Computed values

When Ca3BN3 in P4/mmm is calculated with r²SCAN, the one-dimensional rms displacement of Ca atoms at 0 K is 0.047 Å, the one-dimensional rms displacement of B atoms at 0 K is 0.059 Å and the one-dimensional rms displacement of N atoms at 0 K is 0.062 Å.

When LuCuO3 in Pnma is calculated with r²SCAN, the one-dimensional rms displacement of Lu atoms at 0 K is 0.030 Å, the one-dimensional rms displacement of Cu atoms at 0 K is 0.036 Å and the one-dimensional rms displacement of O atoms at 0 K is 0.053 Å.

When CrB4 in Pnnm is calculated with r²SCAN, the one-dimensional rms displacement of Cr atoms at 0 K is 0.031 Å and the one-dimensional rms displacement of B atoms at 0 K is 0.052 Å.

We ran r²SCAN on Zr2InC MAX phase and found that its one-dimensional rms displacement of Zr atoms at 0 K is 0.032 Å, its one-dimensional rms displacement of In atoms at 0 K is 0.040 Å and its one-dimensional rms displacement of C atoms at 0 K is 0.053 Å.

We ran r²SCAN on Ba3Sb2O6 in P-1 and found that its one-dimensional rms displacement of Ba atoms at 0 K is 0.041 Å, its one-dimensional rms displacement of Sb atoms at 0 K is 0.038 Å and its one-dimensional rms displacement of O atoms at 0 K is 0.072 Å.

We ran r²SCAN on NaNiH3 in Pm-3m and found that its one-dimensional rms displacement of Na atoms at 0 K is 0.061 Å, its one-dimensional rms displacement of Ni atoms at 0 K is 0.040 Å and its one-dimensional rms displacement of H atoms at 0 K is 0.134 Å.

We ran r²SCAN+U on Ta2MoO6 in P-31m and found that its one-dimensional rms displacement of Ta atoms at 0 K is 0.028 Å, its one-dimensional rms displacement of Mo atoms at 0 K is 0.031 Å and its one-dimensional rms displacement of O atoms at 0 K is 0.052 Å.

We ran r²SCAN+U on double perovskite La2CoMnO6 in P21/c and found that its one-dimensional rms displacement of La atoms at 0 K is 0.033 Å, its one-dimensional rms displacement of Co atoms at 0 K is 0.037 Å, its one-dimensional rms displacement of Mn atoms at 0 K is 0.034 Å and its one-dimensional rms displacement of O atoms at 0 K is 0.058 Å.

When Tl4PbI6 in Pbam is calculated with r²SCAN+rVV10, the one-dimensional rms displacement of Tl atoms at 0 K is 0.050 Å, the one-dimensional rms displacement of Pb atoms at 0 K is 0.043 Å and the one-dimensional rms displacement of I atoms at 0 K is 0.049 Å.

We ran r²SCAN on LaAu2O4 in C2/c and found that its one-dimensional rms displacement of La atoms at 0 K is 0.034 Å, its one-dimensional rms displacement of Au atoms at 0 K is 0.030 Å and its one-dimensional rms displacement of O atoms at 0 K is 0.057 Å.

When V9S8 in P1 is calculated with r²SCAN, the one-dimensional rms displacement of V atoms at 0 K is 0.042 Å and the one-dimensional rms displacement of S atoms at 0 K is 0.047 Å.

When Cs5As2Br12 in R-3m is calculated with r²SCAN+rVV10, the one-dimensional rms displacement of Cs atoms at 0 K is 0.053 Å, the one-dimensional rms displacement of As atoms at 0 K is 0.046 Å and the one-dimensional rms displacement of Br atoms at 0 K is 0.055 Å.

When Ba2MnHfO6 in Fm-3m is calculated with r²SCAN+U, the one-dimensional rms displacement of Ba atoms at 0 K is 0.033 Å, the one-dimensional rms displacement of Mn atoms at 0 K is 0.033 Å, the one-dimensional rms displacement of Hf atoms at 0 K is 0.026 Å and the one-dimensional rms displacement of O atoms at 0 K is 0.055 Å.

We ran r²SCAN on hexagonal La2O2S in P-3m1 and found that its one-dimensional rms displacement of La atoms at 0 K is 0.032 Å, its one-dimensional rms displacement of O atoms at 0 K is 0.059 Å and its one-dimensional rms displacement of S atoms at 0 K is 0.051 Å.

We ran r²SCAN on Sm3TaO7 in C2221 and found that its one-dimensional rms displacement of Sm atoms at 0 K is 0.032 Å, its one-dimensional rms displacement of Ta atoms at 0 K is 0.027 Å and its one-dimensional rms displacement of O atoms at 0 K is 0.057 Å.

When NiCr2Se4 in C2/m is calculated with r²SCAN, the one-dimensional rms displacement of Ni atoms at 0 K is 0.047 Å, the one-dimensional rms displacement of Cr atoms at 0 K is 0.043 Å and the one-dimensional rms displacement of Se atoms at 0 K is 0.040 Å.

We ran r²SCAN on Li3LaY2Se6 in C2/m and found that its one-dimensional rms displacement of Li atoms at 0 K is 0.126 Å, its one-dimensional rms displacement of La atoms at 0 K is 0.039 Å, its one-dimensional rms displacement of Y atoms at 0 K is 0.042 Å and its one-dimensional rms displacement of Se atoms at 0 K is 0.044 Å.

We ran r²SCAN on L10 NiCu and found that its one-dimensional rms displacement of Ni atoms at 0 K is 0.041 Å and its one-dimensional rms displacement of Cu atoms at 0 K is 0.039 Å.

We ran r²SCAN on LiNb2O5 in Cmcm and found that its one-dimensional rms displacement of Li atoms at 0 K is 0.096 Å, its one-dimensional rms displacement of Nb atoms at 0 K is 0.033 Å and its one-dimensional rms displacement of O atoms at 0 K is 0.058 Å.

When Ba2AgScO4 in P4/mmm is calculated with r²SCAN, the one-dimensional rms displacement of Ag atoms at 0 K is 0.042 Å, the one-dimensional rms displacement of Ba atoms at 0 K is 0.037 Å, the one-dimensional rms displacement of Sc atoms at 0 K is 0.041 Å and the one-dimensional rms displacement of O atoms at 0 K is 0.065 Å.

We ran r²SCAN on Zr2FePdSb2 in I-42d and found that its one-dimensional rms displacement of Zr atoms at 0 K is 0.035 Å, its one-dimensional rms displacement of Fe atoms at 0 K is 0.039 Å, its one-dimensional rms displacement of Pd atoms at 0 K is 0.034 Å and its one-dimensional rms displacement of Sb atoms at 0 K is 0.033 Å.

When RbCo2Se3 in Cmcm is calculated with r²SCAN, the one-dimensional rms displacement of Rb atoms at 0 K is 0.061 Å, the one-dimensional rms displacement of Co atoms at 0 K is 0.048 Å and the one-dimensional rms displacement of Se atoms at 0 K is 0.051 Å.

When Sr2PtSbO6 in C2/m is calculated with r²SCAN, the one-dimensional rms displacement of Sr atoms at 0 K is 0.041 Å, the one-dimensional rms displacement of Pt atoms at 0 K is 0.028 Å, the one-dimensional rms displacement of Sb atoms at 0 K is 0.030 Å and the one-dimensional rms displacement of O atoms at 0 K is 0.057 Å.

When NZP-type KHf2(PO4)3 is calculated with r²SCAN, the one-dimensional rms displacement of K atoms at 0 K is 0.075 Å, the one-dimensional rms displacement of Hf atoms at 0 K is 0.028 Å, the one-dimensional rms displacement of P atoms at 0 K is 0.039 Å and the one-dimensional rms displacement of O atoms at 0 K is 0.063 Å.